First-principles data

K3Ni2F7 (I4/mmm), Cs substituting for K (9-fold site), 1 in 6 by hybrid DFT (HSE06) (remark: not the ground state; doubtful: it includes the strain energy of another functional's geometry) => substitution energy 0.47 eV
PbS (lead sulphide) (#194), Sn_Pb center, site fraction 1/18 by DFT (PBEsol) => substitution energy 0.24 eV
Ta3WIr4 (Pmmm), Au substituting for Ir (next to 4 Ir, 6 Ta and 2 W), 1 in 16 by MACE-MPA-0 (machine-learned potential) => substitution energy 1.26 eV
InGaZnO₄ (indium gallium zinc oxide) (#160), Cr_In center, site fraction 1/4 by r2SCAN+rVV10 => substitution energy -1.03 eV
Hf2ZrVS8 (P2/m), N substituting for S (next to 2 Hf and 1 V), 1 in 16 by r2SCAN+D3(BJ) => substitution energy 0.98 eV
Ag2ZnAlTe4 (I-4), Ge substituting for Al, 1 in 4 by r2SCAN+SOC (remark: doubtful: it includes the strain energy of another functional's geometry) => substitution energy 0.89 eV
Hf₅N₄ (#166), Ti_Hf center (site 1 of 3), site fraction 1/20 by DFT (r2SCAN) => substitution energy -0.05 eV
In₃AlAsSb₃ (#38), S_As center, site fraction 1/4 by hybrid DFT (HSE06) => substitution energy 0.30 eV
Ba₂Ti₂Fe₂As₄O (#69), P_As center (next to 4 Ti), site fraction 1/12 by r2SCAN+SOC (remark: doubtful: it includes the strain energy of another functional's geometry) => substitution energy -0.10 eV
YCuBC (#129), Mn_Cu center, site fraction 1/8 by DFT-LDA (remark: doubtful: it includes the strain energy of another functional's geometry) => substitution energy 0.00 eV
In₃P₂Sb (#4), Sn_Sb center, site fraction 1/4 by vdW-DF2 (remark: doubtful: it includes the strain energy of another functional's geometry) => substitution energy 0.61 eV
ScNi2Zn10 (P-1), Ag substituting for Ni, 1 in 4 by MACE-MPA-0 (machine-learned potential) => substitution energy 0.75 eV
Ga₃Al₄N₇ (#8), Zn_Ga center (site 1 of 3), site fraction 1/6 by DFT-LDA (remark: doubtful: it includes the strain energy of another functional's geometry) => substitution energy 2.65 eV
Sr₂SnO₄ (distrontium stannate) (#138), Ge_Sn center, site fraction 1/4 by DFT (r2SCAN) (remark: doubtful: this method may have relaxed the cell to another structure than the given one) => substitution energy -0.09 eV
In₅S₈ (#119), Ge_In center (4-fold site), site fraction 1/10 by hybrid DFT (HSE06) => substitution energy 0.28 eV
In8P4As3Sb (P3m1), Se substituting for As (site 3 of 3), 1 in 9 by DFT (PBEsol) => substitution energy 0.04 eV